crystal & symmetry & functional & electron effective mass [electron masses] \\
\hline
RhTeBr & R3m & rVV10 & 0.62 \\
Ga2BAs2Sb & Imm2 & DFT (PBEsol) & 0.16 \\